First-principles data

r2SCAN + T-matrix and Boltzmann transport run on GaInO4Zn in R3m, W atom occupying an In lattice site (W_{In}), ordered model, charge +2, 1 unpaired electron, no free-carrier scattering, 1e20 defects/cm³, averaged over directions (remark: this method missed its lab check on dopants that give free carriers; the defect's scattering is probably a little low; leaves out scattering by the defect's spin or reorientation; the change in the bonds probably reaches beyond the atoms calculated; the real, disordered material conducts heat much less well; probably a little high, from the phonon mesh) finished: reduction of the lattice thermal conductivity at 300 K = 26 %, added thermal resistivity at 300 K = 14 m K/kW
PBEsol (partly with r2SCAN force constants) + T-matrix and Boltzmann transport run on zincblende GaSb, Zn interstitial (Zn_{i}), neutral, 1e20 defects/cm³ (remark: the same calculation in r2SCAN missed its lab check; from a small supercell, whose images affect the defect strongly; the host's gap nearly or wholly closes in this functional) finished: reduction of the lattice thermal conductivity at 300 K = 50 %, added thermal resistivity at 300 K = 34 m K/kW
r2SCAN + T-matrix and Boltzmann transport run on 4H-SiC in P63mc, Cl on C's site, 4H polytype, hexagonal (h) C site, neutral, 1 unpaired electron, 1e20 defects/cm³, averaged over directions (remark: this method missed its lab check; leaves out scattering by the defect's spin or reorientation) finished: reduction of the lattice thermal conductivity at 300 K = 49 %, added thermal resistivity at 300 K = 2.3 m K/kW
PBEsol (partly with r2SCAN force constants) + T-matrix and Boltzmann transport run on bixbyite In2O3 in Ia-3, Si interstitial (Si_{i}), charge +4, no free-carrier scattering, 1e20 defects/cm³ (remark: the same calculation in r2SCAN missed its lab check on dopants that give free carriers; the defect's scattering is probably a little low) finished: reduction of the lattice thermal conductivity at 300 K = 37 %, added thermal resistivity at 300 K = 46 m K/kW